polar orthorhombic Hf0.5Zr0.5O2 with Ce substituting for 6.25% of the cations, (001) film at 0% biaxial strain, one quasi-random Hf15Zr15Ce2O64 cell, uniform polarization reversal through the tetragonal structure
functional: HSE06 on r²SCAN+rVV10 geometries
calculated band-gap energy (at the transition state): 4.2 eV

In-Ga-Zn oxide (amorphous, 4:1:1 metal atomic ratio), O atom (bonded to 2 In and 2 Zn; to 2 In and 1 Zn without the defect; 3.82 Å from the defect) at interstitial H (charge -1; as a hydroxyl; nearest metals Zn at 2.5 Å, In at 2.8 Å, In at 2.8 Å, Ga at 3.0 Å and Ga at 3.1 Å)
functional: HSE06 on r²SCAN geometries
remark: such values missed their lab check; a learned potential made the glass; it may ionize in a larger cell; metals trap two of the electrons, and in HSE06 such forms are almost never as stable as charge +1
electric quadrupole coupling constant C_Q of the O-17 nucleus: 1.77 MHz

amorphous InGaZnO4 of low density (4.75 g/cm³), O atom (neighbours Ga at 1.81 Å (which has 4 O), Zn at 1.86 Å (3 O), Ga at 1.99 Å (3 O); 2.67 Å from the defect) at an O vacancy holding two H (charge 0; as two H on metals; the missing O was bonded to 1 Ga and 2 Zn; nearest metals Ga at 1.8 Å, Zn at 2.0 Å, Zn at 2.8 Å, In at 2.9 Å and Ga at 3.7 Å)
functional: HSE06 on r²SCAN geometries
remark: such values missed their lab check; a learned potential made the glass
electric quadrupole coupling constant C_Q of the O-17 nucleus: 5.48 MHz
asymmetry parameter η of the electric field gradient tensor: 0.56

gas-phase dissociation ZnMe(vinyl) → Zn(vinyl) + CH3
functional: B2GP-PLYP-D3(BJ)//ωB97X-D3(BJ)
remark: not checked against measurements
ΔE_diss(0 K): 3.12 eV

bond scission of adsorbed C2H5 that gives C2H4* and H* on iridium (211)
functional: optB88-vdW//rev-vdW-DF2
remark: not checked against measurements
energy change of the surface reaction, each species adsorbed on its own: -0.67 eV

the reaction Rh(acac)(CO)2* → Rh(acac)(CO)* + CO* on Rh(111), acac: acetylacetonate
functional: r²SCAN+rVV10//rev-vdW-DF2
remark: this method puts whole depositions too far uphill; the slab's lower magnetic state isn't used
energy change of the surface reaction, each species adsorbed on its own: -0.10 eV

the reaction MoO2F2* + H* → MoO2F* + HF* on Mo(110) precovered with 10.7 H per nm², 1.12 nm² cell
functional: optB88-vdW//rev-vdW-DF2
remark: the same calculation in rev-vdW-DF2 missed its lab check on clean surfaces' barriers; the barrier may be too high, as the path starts above the reactants' lowest state; only an estimate, as no saddle converged; the clean surface's value is doubtful
transition-state energy relative to that on the clean surface, both referenced to the gas phase: 0.60 eV

amorphous Si3N4 with 4.3×10¹⁴ cm⁻² NH2 and 4.3×10¹⁴ cm⁻² NH, bis(acetylacetonato)dioxomolybdenum adsorbed on a full inhibitor layer of acetylacetone (enol) (bound by Hacac + NH2* → C5H7O2* + NH3; 3.4 per nm²), 1.16 nm² cell
functional: HSE06-D3(BJ)//r²SCAN+rVV10
remark: not checked against measurements; crowded by its periodic images; one patch of a glass that a learned potential made; the slab has a lower form
molecular adsorption energy (negative if bound): -1.10 eV

bare TiN(100) versus amorphous Si3N4 with 4.3 NH2 and 4.3 NH per nm², initial uptake of bis(ethylcyclopentadienyl)ruthenium after the inhibitor pyridine (100 Pa; a layer with a one-molecule gap in each cell wherever it stays), precursor at 10 Pa
functional: transition-state theory on r²SCAN+rVV10 (no better than guessing on published processes)
remark: this method missed its lab check on sticking probabilities; first steps on ideal surfaces, not a film's selectivity; one patch of a glass that a learned potential made; the slab has a lower form; this approach missed its lab check on selectivity; uptake on Si3N4 is rough; uptake on TiN(100) may be too low
decades of uptake selectivity, TiN(100) over Si3N4, at 150 °C: -44.9
decades of uptake selectivity, TiN(100) over Si3N4, at 250 °C: -36.2
decades of uptake selectivity, TiN(100) over Si3N4, at 350 °C: -30.3

gas-phase abstraction Rh(C2H4)2(acac) + H → Rh(CH3C(O)CHC(CH2)O)(C2H4)2 + H2, acac: acetylacetonate
functional: transition-state theory with Eckart tunneling on PBE0-D3(BJ)//ωB97X-D3(BJ)
remark: not checked against measurements
log10 k_HPL at 100 °C (k in cm³/molecule/s): -12.5
log10 k_HPL at 200 °C (k in cm³/molecule/s): -12.1
log10 k_HPL at 300 °C (k in cm³/molecule/s): -11.8
log10 k_HPL at 400 °C (k in cm³/molecule/s): -11.5

the reaction Ti(N(CH3)2)4(g) + 2 SiHCl3(g) → TiSi2(s) + 4 CH3NCH2(g) + 6 HCl(g)
functional: ωB97M-V with measured sublimation enthalpies and rev-vdW-DF2's formation energy of the solid
remark: this method missed its lab check
enthalpy change of the reaction at 298 K: 8.24 eV

gas-phase reaction TaMe5 + NH3 → TaMe4(NH2) + CH4
functional: r²SCAN-D4//PBE0-D3(BJ)
remark: not checked against measurements
enthalpy of reaction at 298 K: -109.9 kJ mol⁻¹

gas-phase dissociative electron attachment e⁻ + WCl5(SMe2) → WCl5⁻ + Me2S
functional: ωB97M-V//ωB97X-D3(BJ)
remark: not checked against measurements; far from the other functionals
0 K thermochemical limit for the reaction: -2.61 eV

hydroxylated (-111) surface of monoclinic ZrO2, with 4.5 bridging OH groups per nm², reaction MoCp2H2 → MoH(C5H5)2* + H* (MoCp2H2 = bis(cyclopentadienyl)dihydridomolybdenum), 1.33 nm² cell, gas at 10 Pa
functional: transition-state theory on ωB97M-V//r²SCAN+rVV10
remark: r2SCAN+rVV10 missed its lab check on sticking probabilities; includes a rearrangement of the surface; the product can fall back, so it assumes a further step that takes 1 s; with estimated vibrations
log10 of the site-normalized net reaction rate in s⁻¹ at 150 °C, with competing channels neglected: -18.3
log10 of the site-normalized net reaction rate in s⁻¹ at 250 °C, with competing channels neglected: -14.9
log10 of the site-normalized net reaction rate in s⁻¹ at 350 °C, with competing channels neglected: -13.0
log10 of the site-normalized net reaction rate in s⁻¹ at 450 °C, with competing channels neglected: -12.9

isolated system of one neutral neon atom and one neutral vanadium atom, lowest electronic state found, relative to the separate atoms
functional: scalar-relativistic CCSD(T)
remark: not checked against measurements
interaction energy at a separation of 0.125 Å: 11305.6 eV
interaction energy at a separation of 0.15 Å: 8221.5 eV
interaction energy at a separation of 0.2 Å: 4707.8 eV
interaction energy at a separation of 0.25 Å: 2931.9 eV
interaction energy at a separation of 0.3 Å: 1963.2 eV
interaction energy at a separation of 0.35 Å: 1389.6 eV

gas-phase dissociative ionization e⁻ + HfMeF3 → HfF3 + CH3⁺ + 2 e⁻
functional: B2GP-PLYP-D3(BJ)//ωB97X-D3(BJ)
remark: not checked against measurements
0 K thermochemical limit for the reaction: 13.18 eV

dissociation of WO2Cl into WO2 and Cl in the gas phase
functional: CCSD(T)//ωB97X-D3(BJ)
remark: not checked against measurements; some of this molecule's thresholds have a large triples correction
ΔE_diss(0 K): 4.76 eV

S substituting for Sc at the Σ5 (210)[001] symmetric tilt grain boundary in L12 Al3Sc, 0.89 solute atoms per nm²
functional: r²SCAN + Landauer transport
remark: this method missed its lab check on pure metals' clean boundaries; may not be converged
increase in resistance-area product over the clean boundary: 0.39 fΩ m²
specific resistance: 1.93 fΩ m²
mean reflection coefficient for electrons: 52.6 %
Landauer G/A: 0.2729 ×10¹⁵ S/m²

Al (Fm-3m), (111) cleavage with Se replacing Al atoms at the fracture plane, 3.63 Se per nm² or 1 per 4 primitive cells of the plane, neutral cell, cut between atomic planes 2.30 Å apart
functional: DFT (r2SCAN)
remark: this method missed its lab check
segregation energy per Se atom from the bulk to the relaxed fracture surface (negative for an embrittler): -2.07 eV
relative change in relaxed cleavage energy compared with the pristine crystal: -63.9 %

the gas-phase dissociation Zr(SiCl3)Cl3 → Zr(SiCl3)Cl2 + Cl
functional: B2GP-PLYP-D3(BJ)//ωB97X-D3(BJ)
remark: not checked against measurements
ΔE_diss(0 K): 4.61 eV

reaction OsOCl3(g) + e⁻ → OsOCl2⁺(g) + Cl(g) + 2e⁻
functional: ωB97M-V//ωB97X-D3(BJ)
remark: not checked against measurements
0 K thermochemical limit for the reaction: 11.74 eV

reaction C2* → 2 C* on Si-terminated IrSi(011) (axes b < a < c)
functional: r²SCAN+rVV10//rev-vdW-DF2
remark: not checked against measurements
energy change of the surface reaction, each species adsorbed on its own: 1.22 eV

gaseous Ta(OH), name: hydroxotantalum
functional: ωB97M-V without VV10//ωB97X-D3(BJ)
permanent electric dipole moment: 1.33 D

interstitial H near the interface of amorphous HfO2 on amorphous InGaZnO4, 1.7 Å into the amorphous HfO2 from interface 1, bonded to 1 O at charge +1, bonded to 1 O at charge -1
functional: TASK
remark: one site in one model; shallow levels aren't counted
Fermi-level-independent charge state in the band gap of amorphous InGaZnO4: 1 e